A neutral Fe vacancy (VFe) in Sr2FeO3 [Immm] (30 atoms per supercell) was studied in r2SCAN, where its calculated largest gap near EF equals 0.626 eV and its calculated ε(lowest unoccupied) − ε(highest occupied) equals 0.626 eV.